Calculated properties

DFT-r2SCAN predicts that orthorhombic Y3IrGe2 in Cmcm, #63 (element: Ir) has a surface energy γ of the lowest-energy face in its most stable termination of 0.82 J/m^2, a work function Φ for the most stable facet and termination of 2.88 eV and a proportion of iridium on the lowest-energy crystal face as viewed from above of 19 %.
DFT-r2SCAN gives Sc4AlN3 in P63/mmc a surface energy γ of the lowest-energy face in its most stable termination of 1.44 J/m^2 and a work function Φ for the most stable facet and termination of 2.99 eV.
r2SCAN+rVV10 gives orthorhombic Cs2Hf11TaTe8 in Cmmm, #65 a surface energy γ of the lowest-energy face in its most stable termination of 0.27 J/m^2.
DFT-r2SCAN predicts that tetragonal La2Hf3Te2 in I4/mmm, #139 has a surface energy γ of the lowest-energy face in its most stable termination of 0.30 J/m^2 and a work function Φ for the most stable facet and termination of 3.54 eV.